Calculated properties

1. Pt4Cu2Al9 (space group P-1), neutral Al vacancy defect (next to 6 Al and 5 Pt), 30-atom host supercell: vdW-DF-cx density of states within about 0.4 eV of the Fermi energy 0.249 states/eV per atom
2. Ca2Ir4Ga3Al (space group P-4m2), Zn on the Ga site (4-fold site), 1 in every 12 substituted: HSE06 density of states within about 0.4 eV of the Fermi energy 0.299 states/eV per atom
3. Y4SiGeTe2 (space group P2/m), Bi on the Te site (site 1 of 2), 1 in every 8 substituted: LDA density of states within about 0.4 eV of the Fermi energy 0.345 states/eV per atom
4. InAlNSb (space group P3m1): r²SCAN density of states within about 0.4 eV of the Fermi energy 0.188 states/eV per atom
5. CuAg5Al9 (space group C2): r²SCAN density of states within about 0.4 eV of the Fermi energy 0.311 states/eV per atom, ΔE_mix vs. Immm Ag2Al3 and Immm Cu2Al3 11.94 meV per atom
6. SnTe2 (space group P-3m1): rVV10 (remark: doubtful) density of states within about 0.4 eV of the Fermi energy 0.636 states/eV per atom
7. Sr2Ga3 (space group Fdd2): r²SCAN+SOC density of states within about 0.4 eV of the Fermi energy 0.484 states/eV per atom
8. Sc2CrPt9 (space group P4/mmm), Ta on the Sc site, 1 in every 4 substituted: r²SCAN density of states within about 0.4 eV of the Fermi energy 0.731 states/eV per atom, spin polarization around the Fermi energy 32.12 %, total spin magnetic moment of the cell 5.979 μB, maximum site-projected spin moment 3.406 μB
9. Rh2ZnIn2 (space group P4/mbm), neutral In vacancy defect, 30-atom host supercell: mBEEF density of states within about 0.4 eV of the Fermi energy 0.338 states/eV per atom
10. titanium trialuminide (space group I4/mmm): TM density of states within about 0.4 eV of the Fermi energy 0.378 states/eV per atom
11. Sc3InO (space group R-3m), S substituting for O, 1 in 7: HSE06 density of states within about 0.4 eV of the Fermi energy 0.576 states/eV per atom
12. La3ScSn12 (space group P4/mmm), neutral N interstitial, 32-atom cell: r²SCAN+SOC (remark: doubtful) density of states within about 0.4 eV of the Fermi energy 0.498 states/eV per atom
13. Sc2HfPt9 (space group P4/mmm), neutral Hf-on-Sc antisite defect, 24-atom host supercell: PBEsol density of states within about 0.4 eV of the Fermi energy 0.435 states/eV per atom
14. BaNi3 (space group P63/mmc), Sr on the Ba site, 1 in every 8 substituted: r²SCAN density of states within about 0.4 eV of the Fermi energy 1.042 states/eV per atom
15. Ba2UCoS6 (space group Fm-3m): PBEsol density of states within about 0.4 eV of the Fermi energy 0.629 states/eV per atom, spin polarization around the Fermi energy 53.99 %, maximum site-projected spin moment 0.566 μB
16. Hf2Pd3In (space group P-3m1), Cd on the In site, 1 in every 6 substituted: PBEsol density of states within about 0.4 eV of the Fermi energy 0.635 states/eV per atom
17. r-TiAl2, Ag on the Al site (next to 8 Al and 4 Ti), 1 in every 16 substituted: optPBE-vdW density of states within about 0.4 eV of the Fermi energy 0.477 states/eV per atom
18. Ag9ZnIn2 (space group P4/mmm): HSE03 density of states within about 0.4 eV of the Fermi energy 0.266 states/eV per atom
19. Rh2AgZn3 (space group P4/mmm), neutral Ag-on-Rh antisite defect, 24-atom host supercell: HSE06 density of states within about 0.4 eV of the Fermi energy 0.200 states/eV per atom
20. SnGe4Si9 (space group R3m), neutral H in an interstitial position, 42-atom host supercell: PBEsol density of states within about 0.4 eV of the Fermi energy 0.095 states/eV per atom
21. hexagonal Ni3Sn, Ta on the Ni site, 1 in every 18 substituted: PBEsol density of states within about 0.4 eV of the Fermi energy 0.753 states/eV per atom
22. TiSnS3Se (space group Imm2), Sb on the Se site, 1 in every 6 substituted: PBEsol density of states within about 0.4 eV of the Fermi energy 0.311 states/eV per atom
23. Heusler LiNi2Ge (space group Fm-3m): rev-vdW-DF2 density of states within about 0.4 eV of the Fermi energy 0.581 states/eV per atom
24. Nb6Mo5Rh (space group C2/m), neutral Nb vacancy defect (next to 6 Mo and 2 Rh), 24-atom host supercell: HSE06 density of states within about 0.4 eV of the Fermi energy 0.629 states/eV per atom
25. Hf4Ni3Cu (space group Pm): HSE06 density of states within about 0.4 eV of the Fermi energy 0.468 states/eV per atom
26. MgHfNi4 (space group F-43m), neutral Ni vacancy defect, 24-atom host supercell: AM05 density of states within about 0.4 eV of the Fermi energy 0.779 states/eV per atom
27. Sc7P3 (space group P63mc), neutral P vacancy defect, 40-atom host supercell: PBEsol density of states within about 0.4 eV of the Fermi energy 1.073 states/eV per atom
28. SrIrZn2 (space group P63/mmc), Al substituting for Zn, 1 in 16: r²SCAN density of states within about 0.4 eV of the Fermi energy 0.495 states/eV per atom
29. Ti3PtC2 (space group P63/mmc), B on the C site, 1 in every 16 substituted: HISS density of states within about 0.4 eV of the Fermi energy 0.350 states/eV per atom
30. Zr2WMoC4 (space group P2/m), neutral W-on-Mo antisite, 32-atom cell: r²SCAN density of states within about 0.4 eV of the Fermi energy 0.288 states/eV per atom
31. TiSn2PtSe8 (space group P1), neutral Ti-on-Sn antisite defect (site 1 of 2), 24-atom host supercell: rVV10 density of states within about 0.4 eV of the Fermi energy 0.354 states/eV per atom
32. BaPd2P4 (space group I4/mmm): HSE06 density of states within about 0.4 eV of the Fermi energy 0.204 states/eV per atom